{"compound": "Cs2Rb3Sr2Ta2O8F3", "space_group": "C2", "method": "r2SCAN", "clamped-ion permittivity ε_∞ computed with the r2SCAN functional": 2.37}
{"compound": "intermetallic Ba2Pt2Al", "space_group": "Immm", "method": "r2SCAN", "mass density [g cm⁻³]": 8.59, "decomposition energy ΔE_d (compound minus competing phases) [meV per atom]": 81, "cohesion energy [eV atom⁻¹]": 4.63, "total DOS at the Fermi energy [per eV per atom]": 0.44}
{"compound": "AgPbRu2O7 (silver lead ruthenium oxide)", "space_group": "Imma", "system": "Va_O (q = 0)", "method": "r2SCAN", "total magnetic moment difference (cell with one vacancy minus perfect cell) [μB]": 0.91}
{"compound": "LaRuGe3 (lanthanum ruthenium germanide)", "space_group": "Pm-3n", "method": "r2SCAN", "mean atomic volume [Å3/atom]": 19.3}
{"compound": "Zn2InAl3Se8", "space_group": "P1", "method": "r²SCAN+rVV10", "shear modulus [GPa]": 24, "Young's modulus [GPa]": 61}
{"compound": "RbZr2N3 (rubidium zirconium nitride)", "space_group": "P-3m1", "method": "HSE06", "theoretical band-gap energy [eV]": 2.50}
{"compound": "CdZnIn4Se4S4", "space_group": "F-43m", "method": "r²SCAN+rVV10", "theoretical minimum direct band gap [eV]": 1.42}
{"compound": "K3GdBr6 (potassium gadolinium bromide)", "space_group": "P21/c", "method": "r2SCAN", "remark": "the magnetic order is undecided", "magnetization M [Bohr magnetons per atom]": 0.70}
{"compound": "monoclinic TlInS2", "method": "r²SCAN+rVV10", "ΔE_f [eV atom⁻¹]": -0.68}
{"compound": "GeSi4H2", "space_group": "Cmcm", "method": "r²SCAN+D4", "mass density [g cm⁻³]": 2.49, "decomposition energy ΔE_d (compound minus competing phases) [meV per atom]": 32}
{"compound": "Al2SbAs", "space_group": "R3m", "method": "r²SCAN+rVV10", "shear modulus [GPa]": 37, "Young's modulus [GPa]": 94}
{"compound": "K3LiMgAlSbAs2", "space_group": "Ibam", "method": "r²SCAN+rVV10", "shear modulus [GPa]": 18, "Young's modulus [GPa]": 45}
{"compound": "intermetallic CuAuGa", "space_group": "P-62m", "method": "r2SCAN", "ΔE_f [eV atom⁻¹]": -0.07}
{"compound": "HgCd6Te7", "space_group": "R3", "method": "G0W0 with spin-orbit coupling", "theoretical band-gap energy [eV]": 1.21}
{"compound": "Nb4WC5 (niobium tungsten carbide)", "space_group": "I4/m", "method": "r2SCAN", "magnetization M [Bohr magnetons per atom]": 0.00}
{"compound": "Ag2ZnBe3Al2Te8", "space_group": "P1", "method": "r²SCAN+rVV10", "mass density [g cm⁻³]": 5.36, "decomposition energy ΔE_d (compound minus competing phases) [meV per atom]": 22, "cohesion energy [eV atom⁻¹]": 3.37}
{"compound": "CuAl5Te8 (copper aluminum telluride)", "space_group": "C2", "method": "r²SCAN+rVV10", "magnetization M [Bohr magnetons per atom]": 0.00}
{"compound": "intermetallic ZrZn2Al(100) slab", "space_group": "P4/mmm", "method": "PBEsol", "surface energy per unit area [J/m²]": 1.93}
{"compound": "Sc7O3N4", "space_group": "R3", "method": "r2SCAN", "mass density [g cm⁻³]": 4.44, "decomposition energy ΔE_d (compound minus competing phases) [meV per atom]": 0, "cohesion energy [eV atom⁻¹]": 6.69, "total DOS at the Fermi energy [per eV per atom]": 0.23}
{"compound": "intermetallic Ca3HfZn10", "space_group": "Immm", "system": "Va_Hf (q = 0)", "method": "r2SCAN", "total magnetic moment difference (cell with one vacancy minus perfect cell) [μB]": 0.00}
{"compound": "AgBi12Ga11O48 (silver bismuth gallium oxide)", "space_group": "Cmmm", "method": "HSE06", "mass density [g cm⁻³]": 8.16, "decomposition energy ΔE_d (compound minus competing phases) [meV per atom]": 146}
{"compound": "Ga16Al15Si2As31", "space_group": "P1", "method": "the study of doping limits (r²SCAN, against HSE06's band edges)", "p-type pinning level E_pin − E_VBM [eV]": 0.67, "n-type dopability limit below the conduction-band minimum (CBM) [eV]": 0.70, "lower of the n-type and p-type doping limits [eV]": 0.67}
{"compound": "Cs2Sc4O7 (cesium scandium oxide)", "space_group": "P21/c", "method": "r2SCAN", "mass density [g cm⁻³]": 4.59, "decomposition energy ΔE_d (compound minus competing phases) [meV per atom]": 17, "cohesion energy [eV atom⁻¹]": 6.14}
{"compound": "intermetallic LaNi2Zn3", "space_group": "Amm2", "method": "r2SCAN", "bulk modulus K [GPa]": 102}
{"compound": "MgAs2O6", "space_group": "C2/c", "method": "HSE06", "theoretical minimum direct band gap [eV]": 5.19, "theoretical E_g (with SOC) [eV]": 5.19, "mass density [g cm⁻³]": 3.85, "decomposition energy ΔE_d (compound minus competing phases) [meV per atom]": 14}
{"compound": "intermetallic PdAg", "space_group": "R-3m", "method": "r2SCAN", "bulk modulus K [GPa]": 140}
{"compound": "DyAg3Te3", "space_group": "R-3", "method": "r²SCAN+rVV10, without spin-orbit coupling, over all directions", "electron effective mass [mₑ]": 0.26}
{"compound": "RbV18S4 (rubidium vanadium sulfide)", "space_group": "P4/mmm", "method": "r2SCAN", "remark": "the magnetic order is undecided", "magnetization M [Bohr magnetons per atom]": 0.03}
{"compound": "ErRhS3 (erbium rhodium sulfide)", "space_group": "Pnma", "method": "r2SCAN", "mass density [g cm⁻³]": 6.81, "decomposition energy ΔE_d (compound minus competing phases) [meV per atom]": 54}
{"compound": "Ti2BO", "space_group": "Cmcm", "system": "compare: mixture", "method": "PBEsol", "electronic band gap from the PBE functional revised for solids (PBEsol) [eV]": 0.00}
{"compound": "Ba35PdO36", "space_group": "Amm2", "method": "r2SCAN", "bulk modulus K [GPa]": 72}
{"compound": "MnCrHfO7 (manganese chromium hafnium oxide)", "space_group": "R-3", "method": "r²SCAN+U+rVV10", "ΔE_f [eV atom⁻¹]": -2.30}